First-principles data

GaF3(01-12) surface with one added formula unit of GaF3, ligand transfer F* + Hacac → acac* + HF, which hands acac to the added Ga atom (originally bonded to 6 F), 2.01 nm² cell by RPBE//r2SCAN+rVV10 (remark: not checked against measurements; the product has a lower form) → reaction energy (from the separated reactants to the separated products) -0.21 eV, desorption energy of the gaseous product -0.06 eV
the reaction Zr(CH3O)(MeCp)2(CH3)* → Zr(CH3O)(MeCp)2* + CH3* on Si-terminated ZrSi2(021) (axes c < a < b) by r2SCAN+rVV10//rev-vdW-DF2 (remark: this method puts whole depositions too far uphill) → reaction energy (each species adsorbed separately) -1.20 eV
otherwise clean AlSb(110), reaction Cl* + H* → HCl(g) (recombinative desorption) at two bonded surface atoms (Al-Cl and Sb-H), 1.61 nm² cell by HSE06-D3(BJ)//r2SCAN+rVV10 (remark: not checked against measurements) → reaction energy (to the separated products) 1.71 eV, reaction energy (to the adsorbed products, before desorption) 1.28 eV, desorption energy of the gaseous product 0.43 eV
conversion of surface-bound Me-amd and NH3 into surface-bound HMe-amd and NH2 on cobalt (0001), HMe-amd: N,N'-dimethylacetamidine, Me-amd: N,N'-dimethylacetamidinate by rev-vdW-DF2 (remark: not checked against measurements) → reaction energy (each species adsorbed separately) 0.34 eV
reaction Al(CH3CH(CH2)CH3)3Cl* + NiCl* → Al(CH3CH(CH2)CH3)2Cl* + Ni(CH3CH(CH2)CH3)Cl* on Al-terminated NiAl(100) by rev-vdW-DF2 (remark: this method puts whole depositions too far uphill) → reaction energy (each species adsorbed separately) -0.87 eV
otherwise H-covered InN(0001), reaction OH* + H* → H2O(g) (recombinative desorption) at two neighbouring top atoms (In-OH and In-H), H on three top atoms in four, 1.30 nm² cell by rev-vdW-DF2//r2SCAN+rVV10 (remark: not checked against measurements; a structure isn't fully relaxed; its electronic state is in doubt; the surface rearranged as it relaxed) → reaction energy (to the adsorbed products, before desorption) 0.17 eV, desorption energy of the gaseous product 0.83 eV
dissociation of adsorbed SiH3Cl into SiH3* and Cl* on Si-terminated TaSi2(10-12) bearing 7.9 CH3 per nm², 1.53 nm² cell by r2SCAN+rVV10//rev-vdW-DF2 (remark: not checked against measurements; the surface itself rearranges; an adsorbed state may be short-lived; it may split as it lands; the layer has a lower arrangement that the search missed) → reaction energy (each species adsorbed separately) -0.81 eV
the reaction Al(dmap)I2* → Al(dmap)I* + I* on Al/Cu-terminated η2-CuAl(001) (axes b < c < a), dmap: 1-dimethylamino-2-propoxide by r2SCAN+rVV10//rev-vdW-DF2 (remark: this method puts whole depositions too far uphill) → reaction energy (each species adsorbed separately) -0.04 eV
Mo(NH3)Br_ads → MoBr_ads + NH3_ads on Mo2N(001) (β phase, Mo/N surface termination) by optB88-vdW//rev-vdW-DF2 (remark: this method puts whole depositions too far uphill; the program warned about an electronic state) → reaction energy (each species adsorbed separately) -0.05 eV
the reaction Al(N(CH3)2)2(EtCp)* → Al(N(CH3)2)2* + (EtCp)* on Al/Ru-terminated RuAl(110) by r2SCAN+rVV10//rev-vdW-DF2 (remark: this method puts whole depositions too far uphill; an adsorbate's ring lies on the surface, and has nearly left its metal; the slab's lower magnetic state isn't used) → reaction energy (each species adsorbed separately) 0.06 eV
otherwise clean AlAs(110) surface, reaction CH3* + H* → CH4(g) (recombinative desorption) at two top atoms that face each other across a trough (Al-CH3 and As-H), 1.36 nm² cell by RPBE//r2SCAN+rVV10 (remark: not checked against measurements) → reaction energy (to the separated products) -0.85 eV, reaction energy (to the adsorbed products, before desorption) -0.71 eV, desorption energy of the gaseous product -0.14 eV
the reaction TaBr* → Ta* + Br* on Al-terminated Al3Ta(110) precovered with 6.5 Al per nm², 1.4 nm² cell by rev-vdW-DF2 (remark: this method puts whole depositions too far uphill; an adsorbed state may be short-lived) → reaction energy (each species adsorbed separately) 0.74 eV
TiO2 with an amorphous structure, reaction Ti-O + HCl → Ti-Cl + H-O of one molecule with one Ti-O bond, at one 1.92 Å bond picked as typical, with the attacked Ti bonded to 6 O, and the leaving O to 3 Ti at angles of 102° and 160° to the bond by PBE0-D3(BJ) on r2SCAN+rVV10 geometries (remark: the same calculation in r2SCAN+rVV10 missed its lab check on reaction energies; a learned potential made the glass; other bonds change too; the search is unsure in glasses with a metal; the molecule splits at another bond first; the attacked bond doesn't fully break) → reaction energy (from the free gas and the empty glass, negative if favourable) 1.14 eV
unpassivated Ru(0001) surface, reaction SiMe3(NMe2) → SiMe3* + NMe2* (dissociative adsorption), 1.01 nm² cell by RPBE//r2SCAN+rVV10 (remark: not checked against measurements) → reaction energy (from the separated reactants to the product, at the best site found) 0.41 eV
reaction Zr(MeCp)* + H* → Zr* + MeCpH* on Al-terminated D023-ZrAl3(110), MeCpH: 1-methylcyclopentadiene by r2SCAN+rVV10//rev-vdW-DF2 (remark: this method puts whole depositions too far uphill) → reaction energy (each species adsorbed separately) 2.43 eV
the reaction SiBr2I* → SiBrI* + Br* on Mo/Si-terminated tetragonal MoSi2(110) by optB88-vdW//rev-vdW-DF2 (remark: not checked against measurements) → reaction energy (each species adsorbed separately) -0.32 eV
Pt(acac)2(ad) → Pt(CH3C(O)CHC(CH2)O)(acac)(ad) + H(ad) on the (111) face of platinum, acac: acetylacetonate by RPBE//rev-vdW-DF2 (remark: this method puts whole depositions too far uphill) → reaction energy (each species adsorbed separately) 0.06 eV
Hf(NH2)Br2(a) → Hf(NH2)Br(a) + Br(a) on HfN(100)-Hf/N by r2SCAN+rVV10//rev-vdW-DF2 (remark: this method puts whole depositions too far uphill) → reaction energy (each species adsorbed separately) -0.08 eV
reaction Ni(CH3C(O)CHC(CH2)O)(acac)* → Ni(acac)* + CH3C(O)CHC(CH2)O* on Ni/Si-terminated NiSi(010) (axes b < a < c), acac: acetylacetonate by rev-vdW-DF2 (remark: this method puts whole depositions too far uphill) → reaction energy (each species adsorbed separately) -0.90 eV
dissociation of adsorbed CH2NH2 into CHNH2* and H* on Al-terminated Ni2Al3(10-11) by RPBE//rev-vdW-DF2 (remark: not checked against measurements) → reaction energy (each species adsorbed separately) 0.41 eV
α-cristobalite SiO2(101) surface with 4.9 single silanol groups/nm², reaction Ga-O-H* + SiH(NMe2)3 → Ga-O-SiH(NMe2)2* + HNMe2 (next cycle's ligand exchange; following O-H* + GaMe3 → O-GaMe2* + CH4 and then O-GaMe2* + H2O → O-GaMe(OH)* + CH4 and then O-GaMe(OH)* + H2O → O-Ga(OH)2* + CH4; the grafted Ga is bonded to one O and one OH of the surface), 1.63 nm² cell by r2SCAN+rVV10 (remark: not checked against measurements; the by-product is still bonded; the starting surface has a lower form) → reaction energy (from the separated reactants to the adsorbed products, before desorption) -0.97 eV
Ta(110) bearing 7.3 terrace F per nm², etch step *TaF2 + *F → TaF3(g) (the Ta is an adatom, and takes F from the terrace), 1.23 nm² cell by RPBE//r2SCAN+rVV10 (remark: not checked against measurements; a structure isn't fully relaxed) → reaction energy (to the separated products) 2.39 eV, desorption energy of the gaseous product 1.80 eV, desorption energy of the gaseous product (from its lowest adsorbed form found) 2.28 eV
hydroxylated hexagonal La2O3(0001) surface with 10.0 OH/nm², reaction O-H* + O-La(OH)2* → (O)2La(OH)* + H2O (condensation; following O-H* + LaCp3 → O-La(C5H5)2* + CpH and then O-La(C5H5)2* + H2O → O-La(C5H5)(OH)* + CpH and then O-La(C5H5)(OH)* + H2O → O-La(OH)2* + CpH; the grafted La is bonded to one O and two OH of the surface), 1.20 nm² cell by HSE06-D3(BJ)//r2SCAN+rVV10 (remark: not checked against measurements) → reaction energy (to the separated products) 1.61 eV, reaction energy (to the separated products, at the best site found) 1.39 eV, reaction energy (to the adsorbed products, before desorption) 0.65 eV, desorption energy of the gaseous product 0.96 eV
CHOH* → COH* + H* on θ-CuAl2(101) (Al/Cu-terminated) by optB88-vdW//rev-vdW-DF2 (remark: not checked against measurements) → reaction energy (each species adsorbed separately) 0.44 eV
amorphous SiBCN with 8 at.% H (Si28B24N54C8H10 model), reaction Si-C + CH3OH → Si-OCH3 + H-C of one molecule with one Si-C bond, mean over 3 typical bonds by rev-vdW-DF2 on r2SCAN+rVV10 geometries (remark: the same calculation in r2SCAN+rVV10 missed its lab check on reaction energies; the glass is a bond-switching model; this glass's gap and easiest reactions may be those of defects; many such bonds gave no path; at some sites the attacked bond doesn't fully break) → reaction energy (from the free gas and the empty glass, negative if favourable) 2.79 eV
bond scission in adsorbed CH3CHC yielding CH2CHC* + H* on the Si/Ti-terminated (131) plane of the C54 polymorph of TiSi2 (Miller indices for a < b < c) by rev-vdW-DF2 (remark: not checked against measurements) → reaction energy (each species adsorbed separately) 0.11 eV
loss of one Cl from SiCl2OC(CH3)(CHC(CH3)(O))* to form SiClOC(CH3)(CHC(CH3)(O))* and Cl* on mixed Co/Si-terminated CoSi2(110) by rev-vdW-DF2 (remark: not checked against measurements) → reaction energy (each species adsorbed separately) -0.03 eV
dimer-reconstructed Si(100)-(2×1) surface with each dimer atom capped by one Cl, etch step (*Ge)2(*SiCl)SiCl + Cl(g) → (*Ge)(*SiCl)SiCl2 + *Ge• (Cl• breaking the Si-Ge back bond, from the Si side; Ge in place of two of the site's Si neighbours), 1.18 nm² cell by HSE06-D3(BJ)//r2SCAN+rVV10 with a ωB97M-V cluster correction (remark: not checked against measurements; its electronic state is in doubt; without the halogen atom's spin-orbit coupling) → reaction energy (from the separated reactants to the product) -1.53 eV
the reaction RhCl(PF3)2* + Si* → Rh(PF3)2* + SiCl* on Rh(100) by optB88-vdW//rev-vdW-DF2 (remark: this method puts whole depositions too far uphill; a bond is so stretched that an adsorbate may be little more than its pieces; a ligand is bound by another atom than usual) → reaction energy (each species adsorbed separately) -0.06 eV
hydroxylated rutile SnO2(110) with terminal OH at 4.7 nm⁻² and bridging OH at 4.7 nm⁻², reaction O-H* + Hf(NMe2)4 → O-Hf(NMe2)3* + HNMe2 (first ligand exchange), 1.29 nm² cell by rev-vdW-DF2//r2SCAN+rVV10 (remark: not checked against measurements; a structure isn't fully relaxed; charge probably enters the slab's conduction band, so it's sensitive to the k-mesh and method; sensitive to the slab's thickness) → reaction energy (from the separated reactants to the separated products, at the best site found) -1.79 eV
CaMgSi2O6 with an amorphous structure, reaction Ca-O + HF → Ca-F + H-O of one molecule with one Ca-O bond, at one 2.45 Å bond picked for a low product, with the attacked Ca bonded to 5 O, and the leaving O to 1 Si, 1 Mg and 1 Ca at angles of 98° and 137° to the bond by PBE0-D3(BJ) on r2SCAN+rVV10 geometries (remark: the same calculation in r2SCAN+rVV10 missed its lab check on reaction energies; a learned potential made the glass; other bonds change too; the search is unsure in glasses with a metal; the molecule falls apart with no barrier) → reaction energy (from the free gas and the empty glass, negative if favourable) -1.65 eV
dissociation of adsorbed SiI2CH3 into SiICH3* and I* on Si-terminated Mo5Si3(110) by r2SCAN+rVV10//rev-vdW-DF2 (remark: not checked against measurements) → reaction energy (each species adsorbed separately) -1.22 eV